With r2SCAN, we obtain for a dilute Al solute in Sn2Ag2Ba in I4/mmm, No. 139 (remark: it replaces Ag; with a chemical potential of -0.04 eV for the replaced atom) an enthalpy of dissolution of the solute from its elemental form of -0.07 eV.